Computed values

| crystal | space group | case | theory | remark | result |
|---|---|---|---|---|---|
| Sr2MgReO6 | I4/m | - | DFT-r2SCAN | - | calculated band gap 0.00 eV |
| (0001)-oriented hexagonal LaNiSb surface | P6₃/mmc, no. 194 | top layer NiSb, then La and, on the other side, top layer La, then NiSb | DFT-r2SCAN | - | average surface energy 1.38 J m-2; mean surface stress (f_xx + f_yy)/2 (tension positive) 1.8 N/m |
| Sr2Cu2HfS5 | C2/m | (20-1) surface, ending in half a plane of HfS2 over Cu, from the bulk band edges | DFT-HSE06 | - | VBM depth below vacuum 6.02 eV |
| (001)-oriented tetragonal Na₃PS₄ surface | - | top layer 2 S, then Na, from the bulk band edges | DFT-HSE06 | - | VBM depth below vacuum 6.30 eV |
| zinc-blende GaP | F-43m | Mg on Ga's site next to O on P's site | DFT-r2SCAN | - | (0/-) charge transition level above the VBM 1.35 eV; (-/2-) charge transition level above the VBM 1.56 eV |
| hexagonal Ni₂HfSb | P6₃/mmc, no. 194 | dilute Cu dopant | DFT-r2SCAN | it replaces Ni; with a chemical potential of -0.07 eV for the replaced atom | heat of solution ΔH_sol from the pure element 0.48 eV |
| CuSCN | P63mc | N on S's site, in equilibrium with the phases into which the crystal would decompose | r2SCAN with HSE06 band edges | - | defect formation energy with E_F halfway between the VBM and CBM 0.01 eV |
| (011)-oriented monoclinic MgZn₃S₄ surface | Pm, no. 6 | top layer Zn₂S₂, then MgZnS₂, from the bulk band edges | DFT-HSE06 | - | VBM depth below vacuum 7.06 eV |
| (210)-oriented orthorhombic TaCoP surface | Pnma, no. 62 | top layer P, then Ta | DFT-r2SCAN | - | perpendicular relaxation of the outermost phosphorus atoms away from the slab's central plane 0.03 angstrom |
| GaAs | - | Sb_As, under the most favorable growth conditions for the defect | r2SCAN with HSE06 band edges | - | E_form at the VBM (q = 0) 0.25 eV |
| (100)-oriented tetragonal Fe₆CoSi surface | P4/mmm, no. 123 | top layer Fe₃Co, then Fe₃Si | DFT-r2SCAN | - | electron work function 4.98 eV |
| Sr3SnS4 | I4/mmm | (101) surface, ending in half a plane of SnS over SrS, from the bulk band edges | r2SCAN+rVV10 | - | EA 3.17 eV |